Calculated properties

Task: estimate the PBE+D3(BJ) result for VSe2 (P-3m1) (on the lattice of HfSe2).
Answer: magnetic moment 0.4 Bohr magnetons per atom

Task: estimate the DFT-HSE06 result for Ca₂TiRuO₆ (I4/m).
Answer: maximum local spin moment 1.178 Bohr magnetons

Task: estimate the DFT-r2SCAN result for a sheet of GaTe (cell parameters taken from GaSe).
Answer: EA 3.5 eV

Task: estimate the mBJ result for Ga₃SbAs₂ (P3m1).
Answer: theoretical minimum direct band gap 0.177 eV